AlPSeZn in Pbam; r2SCAN; net magnetization: 0.00 μ_B/atom
TlSc(SO4)2 in P-3m1; an optimally tuned hybrid (PBE-based); tuned short-range exact-exchange admixture: 34.9 %; position variance ⟨r²⟩ − ⟨r⟩² of the tuning Wannier function: 1.65 Å²
CdFPSr in P4/nmm; r2SCAN; average volume per atom: 20.2 Å3/atom
NaO4Rh2 in Fd-3m, double counting: following, kelvin: 600; PBEsol+DMFT at 600 K, paramagnetic; charge gap of the paramagnetic DMFT solution: 0.0 eV; m*/m_band (DMFT): 1.3; linear specific-heat coefficient γ (DMFT, per f.u.): 32.5 mJ/(mol K²); maximum persistent local magnetic moment along one axis in the paramagnetic state (DMFT): 0.3 Bohr magnetons; largest single-axis instantaneous local moment from dynamical mean-field theory: 1.22 Bohr magnetons
Cu2O2Rb in Cmcm; r2SCAN; density: 5.30 g/cm3; cohesive energy per atom: 3.77 eV per atom
Yb3O4Cl in P4/mmm; r2SCAN (remark: the magnetic order is undecided); net magnetization: 0.38 μ_B/atom
N4Nb2Zr in P4/mmm; r2SCAN; density: 6.51 g/cm3; density of states at the Fermi level: 0.345 per eV per atom
ZnTa2O6 in Pbcn; HSE06; bulk modulus K at the HSE06 level: 178 GPa; elastic shear modulus μ at the HSE06 level: 71 GPa; E (HSE06): 189 GPa
LaPd2As2 in I4/mmm; r2SCAN; density: 8.51 g/cm3; E_hull (compound itself excluded from the hull): 24 meV per atom; cohesive energy per atom: 4.56 eV per atom; density of states at the Fermi level: 0.30 per eV per atom
Mn2FeCrO6 in R3, transition: Curie; r2SCAN linear response, mean field; TC^MFA (linear response): 819 K
Sb4H3Cl9 in Pm; r2SCAN+D4; density: 2.95 g/cm3; E_hull (compound itself excluded from the hull): 86 meV per atom
Ca4CdMgSb4 in Cm; r2SCAN+rVV10; density: 4.42 g/cm3; E_hull (compound itself excluded from the hull): 1 meV per atom; cohesive energy per atom: 3.33 eV per atom
Ag2CdPbS4 in Pc; r2SCAN+rVV10; incompressibility: 57 GPa
Cd2La in P6/mmm; r2SCAN; rigidity modulus: 24 GPa; Young's modulus E: 63 GPa
K2NpO4 in I4/mmm; HSE06; calculated band gap: 3.59 eV
Ce2SbH3 in P-3m1; r2SCAN (remark: the magnetic order is undecided); largest site-resolved magnetic moment: 0.94 Bohr magnetons; magnetic polarization J: 0.00 T; energy by which FM order is favored over the best competing order: 0.0 meV per magnetic atom
F6ScTl in R-3; r2SCAN; net magnetization: 0.00 μ_B/atom
copper chromium diselenide in R3m; r2SCAN; net magnetization: 0.75 μ_B/atom
S2Ta5 in I4/mmm; r2SCAN+rVV10; average volume per atom: 17.0 Å3/atom
Co2Rh4GaGe in R-3m; r2SCAN; ΔEf: -0.36 eV per atom
AlMn2V in Fm-3m; r2SCAN; average volume per atom: 13.9 Å3/atom
CuHf3Ir5 in P-62m; r2SCAN; ΔEf: -0.65 eV per atom
Ga2Na2S6Si in Fdd2; r2SCAN+rVV10; ΔEf: -1.02 eV per atom
LiCoNiSn in F-43m, no spin; r2SCAN; average volume per atom: 12.9 Å3/atom